Calculated properties

Calculations on an O atom (neighbours Zn at 1.92 Å (which has 4 O), Zn at 1.97 Å (5 O), Zn at 2.07 Å (5 O), In at 2.13 Å (5 O); 2.47 Å from the defect) at interstitial H (charge 0; as H on metal; nearest metals Zn at 1.8 Å, Ga at 2.0 Å, Zn at 2.7 Å, In at 3.1 Å and Ga at 3.1 Å) in a-InGaZnO4 cooled at a rate of 270 × 10¹² K/s with LAK on r2SCAN geometries (remark: a learned potential made the glass; the structure isn't a minimum in HSE06; this form is never the stable one in HSE06) yield a s-orbital spin population in the atom's PAW sphere of 0.003 electrons and a p-orbital spin population in the atom's PAW sphere of 0.079 electrons. With r2SCAN+rVV10, we obtain for tetragonal (P42/nmc) ZrO2 with N on 3.12% of the anion sites and compensating vacancies on 1.56% of the O sites (clamped to the polar phase's (111) plane at -2% biaxial strain, in its own lowest orientation, Zr32O61N2 cell) (remark: not checked against measurements) a one third of the trace of the optical dielectric tensor of 5.20. With PBEsol (partly with r2SCAN force constants) + T-matrix and Boltzmann transport, we obtain for interstitial Fe in 3C-silicon carbide (space group F-43m, No. 216) (defect conc. 1E20/cm³, zero charge, 2 unpaired e⁻, temp. 300 K, relaxation-time approx.) (remark: the same calculation in r2SCAN missed its lab check; leaves out scattering by the defect's spin or reorientation; may not be converged in the phonon mesh; from a small supercell, whose images affect the defect strongly; the force constants are rough) a frequency below which phonons carry 50% of the heat of 2.0 THz and a cutoff phonon mean free path for 50% accumulation of κ_lat of 1900 nm. Calculations on an O atom (bonded to 2 In and 2 Zn at 2.03 to 2.11 Å) in amorphous In-Ga-Zn oxide (In:Ga:Zn = 1:1:2) (defect-free, quenched sample 1) with r2SCAN (remark: such values missed their lab check; a learned potential made the glass) yield a ¹⁷O QCC (C_Q) of -2.06 MHz and a ηQ of 0.19.